hybrid DFT (HSE06) run on Mg3V2O8 (Cmce), +1.5% biaxial strain in the (100) plane, other dimensions held finished: calculated E_gap = 4.91 eV; vs measured: unstrained Mg3V2O8 (Cmce): optical gap = 3.85 eV (fundamental absorption boundary, optical absorption)
DFT (PBEsol) run on Ag2GaBSe4 (I-4) finished: calculated E_gap = 0.81 eV
hybrid DFT (HSE06) run on Hf3TiCN3 (#221), with the lattice vectors of Hf3ZrCN3 finished: calculated E_gap = 0.00 eV
DFT (PBEsol) run on KSrRhH6 (#216), (110) biaxial strain, ε = +3% finished: calculated E_gap = 2.89 eV
hybrid DFT (HSE06) run on Cs2ZnSiTe4 (#121) finished: calculated E_gap = 2.07 eV
r²SCAN50+SOC run on VBiO5 (#15) finished: calculated E_gap = 5.19 eV
DFT (PBEsol) run on FrCsAt2 (P4/mmm) finished: calculated E_gap = 2.66 eV
PBE0 run on Al3B2As5 (#44) finished: calculated E_gap = 2.05 eV
TM run on RbP3 (#140) finished: calculated E_gap = 1.28 eV
hybrid DFT (HSE06) run on ordered ZnS0.2Se0.6Te0.2 (#160), with the lattice vectors of Sn5SSe3Te finished: calculated E_gap = 0.00 eV
HISS+SOC run on ordered Cd0.25Hg0.5Zn0.25S (#160) finished: calculated E_gap = 1.65 eV
rSCAN run on ordered AgGaS0.5Te1.5 (#5), pressurized to 1.5 GPa finished: calculated E_gap = 0.96 eV
SOGGA11-X run on ordered HgS0.5Te0.5 (#115), (001) biaxial strain, ε = +1% finished: calculated E_gap = 1.43 eV
evGW0@r²SCAN run on ordered Sn0.25Si0.75 (#115), uniaxially strained by +3% along [100] finished: calculated E_gap = 0.69 eV
B3LYP run on KSrI3 (#63) finished: calculated E_gap = 5.18 eV
hybrid DFT (HSE06) run on ordered CuAl0.5In0.5Se2 (#82) finished: calculated E_gap = 1.48 eV
AM05 run on In2GaN3 (#164), uniaxially strained by -0.75% along [0001] finished: calculated E_gap = 0.33 eV
DFT (PBEsol) run on SrNiCu2 (#166) finished: calculated E_gap = 0.00 eV
MN15-L run on ordered Mg0.5Hg0.5S (#31) finished: calculated E_gap = 1.53 eV
HSEsol run on Zn2InPN4 (#82), with the lattice vectors of Zn2GaPN4 finished: calculated E_gap = 3.38 eV
hybrid DFT (HSE06) run on Sn4HgSeTe4 (#160) (remark: doubtful) finished: calculated E_gap = 0.44 eV
DFT (r2SCAN) run on anatase TiO2 (#141), shear strain of +4.5% between the [100] and [001] directions finished: calculated E_gap = 2.53 eV; vs measured: unstrained TiO2 (anatase, I41/amd): band gap = 3.2 eV
DFT (PBEsol) run on Na2TaSBr5 (#107) finished: calculated E_gap = 1.43 eV
hybrid DFT (HSE06) run on RbNaMgO2 (#15), pressurized to 5 GPa finished: calculated E_gap = 4.71 eV